Calculated properties

According to GGA-PBEsol, a neutral Na vacancy in NaCaIrH6 in F-43m (72-atom cell, from the pure elements) has a defect formation energy of 4.2 eV.
According to r²SCAN, a neutral missing Si atom (VSi) in cubic Ni7Si in Fm-3m (32-atom cell, Ni-rich) has a defect formation energy of 1.7 eV.
According to r2SCAN+D3(BJ)-ATM, neutral interstitial H (H_i) in tetragonal Hg2Se3TeZn2 in P-4m2 (32-atom cell, from the pure elements) (remark: doubtful: it includes the strain energy of another functional's geometry) has a defect formation energy of 1.4 eV.
According to SOGGA, a neutral Ge-on-Te antisite (next to 2 Ag, 1 Ge and 3 Sn) in Ag2Sn3GeTe6 in P-1 (36-atom cell, from the pure elements) (remark: doubtful: it includes the strain energy of another functional's geometry) has a defect formation energy of 1.4 eV.
According to r²SCAN, a neutral missing Ir atom (VIr) in tetragonal Fe7Ir in I4/mmm (32-atom cell, Ir-rich) has a defect formation energy of 3.0 eV.
At the GGA-PBEsol level, a neutral missing Mo atom (VMo) (next to 6 Mo and 2 W) in tetragonal Mo8W in I4/mmm (27-atom cell, W-rich) (remark: doubtful) shows a defect formation energy of 3.2 eV.
At the PET-OMat-S (machine-learned potential) level, a neutral Zn-on-Bi antisite (ZnBi) in cubic BiCuZn in F-43m (24-atom cell, from the pure elements) shows a defect formation energy of -0.1 eV.
According to rVV10, a neutral missing Se atom (VSe) (site 7 of 9) in triclinic SSe9Sn3Ti2 in P1 (30-atom cell, from the pure elements) has a defect formation energy of 0.8 eV.
At the rev-vdW-DF2 level, a neutral missing Ta atom (VTa) in triclinic HfSe6TaTi in P1 (36-atom cell, from the pure elements) (remark: doubtful: it includes the strain energy of another functional's geometry) shows a defect formation energy of 3.4 eV.
At the r²SCAN level, a neutral missing Ge atom (VGe) in tetragonal Ge2NbRu3 in P4/mmm (24-atom cell, from the pure elements) shows a defect formation energy of 1.4 eV.
According to SevenNet-0 (machine-learned potential), a neutral missing O atom (VO) (next to 2 Cd, 2 Mg and 2 Zn) in orthorhombic CdMg6O8Zn in Cmmm (32-atom cell, from the pure elements) has a defect formation energy of 3.9 eV.
At the optB88-vdW level, a neutral Ta-on-Sc antisite in ScTaO4 in P2/m (24-atom cell, from the pure elements) (remark: doubtful: it includes the strain energy of another functional's geometry) shows a defect formation energy of 4.4 eV.
At the r²SCAN level, a neutral Ta-on-Ga antisite (TaGa) in cubic CoGaRuTa in F-43m (32-atom cell, from the pure elements) shows a defect formation energy of 0.6 eV.
According to HSE, neutral interstitial F (F_i) in tetragonal rubidium tellurate in I4/mmm (35-atom cell, from the pure elements) (remark: doubtful: it includes the strain energy of another functional's geometry) has a defect formation energy of 0.8 eV.
At the r²SCAN level, a neutral Al vacancy (next to 3 Al, 12 Co and 1 Ti) in TiWCo8Al2 in P3m1 (36-atom cell, from the pure elements) shows a defect formation energy of 2.7 eV.
According to r2SCAN+D3(BJ)-ATM, a neutral Ir-on-Mg antisite (IrMg) in cubic AlIrMgRh in F-43m (32-atom cell, from the pure elements) (remark: doubtful: it includes the strain energy of another functional's geometry) has a defect formation energy of 2.1 eV.
At the GGA-PBEsol level, a neutral O vacancy (site 4 of 4) in NaNpCO5 in Pmn21 (32-atom cell, from the pure elements) shows a defect formation energy of 4.7 eV.
At the GGA-PBEsol level, a neutral N interstitial in La2PtAl3 in R-3m (24-atom cell, from the pure elements) shows a defect formation energy of -0.8 eV.
At the GGA-PBEsol level, a neutral Cr-on-Ti antisite (site 2 of 2) in Ti4VCrN6 in C2/m (24-atom cell, from the pure elements) (remark: doubtful) shows a defect formation energy of 2.8 eV.
According to HSE, a neutral H interstitial in InCrO3 in R-3 (40-atom cell, from the pure elements) (remark: doubtful: it includes the strain energy of another functional's geometry) has a defect formation energy of 1.6 eV.
At the rMS-RPBEl level, neutral interstitial N (N_i) in monoclinic AsSZr in C2/m (30-atom cell, from the pure elements) (remark: doubtful: it includes the strain energy of another functional's geometry) shows a defect formation energy of 1.3 eV.
According to GGA-PBEsol, a neutral missing As atom (VAs) (site 4 of 4) in triclinic As2CdGeRb in P-1 (40-atom cell, from the pure elements) has a defect formation energy of 1.4 eV.
At the r²SCAN level, a neutral missing Ge atom (VGe) (site 3 of 4) in tetragonal ordered Ge0.875Si0.125 in P-4m2 (32-atom cell, Si-rich) (remark: doubtful) shows a defect formation energy of 2.8 eV.
At the rev-vdW-DF2 level, a neutral La-on-Ca antisite (site 1 of 2) in Ca3Mg4La in P4/mmm (32-atom cell, from the pure elements) (remark: doubtful: it includes the strain energy of another functional's geometry) shows a defect formation energy of 0.0 eV.